{"compound": "I4/mmm Ca2ZnN2(110) deposited on P63mc AlN(10-10)", "method": "r2SCAN+rVV10 with HSE06 band edges", "Ev(Ca2ZnN2) - Ev(AlN) [eV]": 0.46, "Ec(Ca2ZnN2) - Ec(AlN) [eV]": -3.58}
{"compound": "NaCl(110) (rock salt structure)–Pt(111) interface", "method": "r2SCAN+rVV10 with HSE06 band edges", "electron injection barrier [eV]": 3.36}
{"compound": "Sm/In2AsP(001)", "method": "r2SCAN with HSE06 band edges", "remark": "this method failed a lab check: a barrier's change between two contacts on one III–V crystal; this method failed a lab check: a barrier's change between two nitrides or other such compounds on Si or Ge; 4f levels left out", "electron injection barrier [eV]": -0.25, "hole injection barrier [eV]": 1.00}
{"compound": "HfNi2Ga/CdS(000-1)", "method": "r2SCAN with HSE06 band edges", "remark": "this method failed its lab check", "electron injection barrier [eV]": 0.41, "hole injection barrier [eV]": 1.76}
{"compound": "Tm on AlSb(001)", "method": "r2SCAN", "interfacial energy γ [J/m2]": -1.73}
{"compound": "P21/c ZrO2(11-1) deposited on Fm-3m Tl2PtCl6(100)", "method": "r2SCAN+rVV10 with HSE06 band edges", "Ev(ZrO2) - Ev(Tl2PtCl6) [eV]": -0.76, "Ec(ZrO2) - Ec(Tl2PtCl6) [eV]": 1.88}
{"compound": "HfSi2/c-BN(110)", "method": "r2SCAN", "interfacial energy γ [J/m2]": 2.69}
{"compound": "In0.125Al0.0625Ga0.8125Sb/In0.8125Ga0.1875P0.6875Sb0.3125 heterojunction (substrate: InAs(001))", "method": "HSE06 with spin–orbit coupling", "Ec(In0.8125Ga0.1875P0.6875Sb0.3125) - Ec(In0.125Al0.0625Ga0.8125Sb) [eV]": -0.439, "Ev(In0.125Al0.0625Ga0.8125Sb) - Ev(In0.8125Ga0.1875P0.6875Sb0.3125) [eV]": 0.458, "calculated band gap of In0.125Al0.0625Ga0.8125Sb [eV]": 0.555, "calculated band gap of In0.8125Ga0.1875P0.6875Sb0.3125 [eV]": 0.573}